Simulation summary

We ran HSE06 hybrid DFT on CsRbSeF6 (space group P3m1) and found that its computed E_gap is 5.65 eV.